{"formula": "Fe3Si5Yb2", "sg": "P4/mnc", "xc": "r²SCAN", "states at the Fermi level [per eV per atom]": 0.57}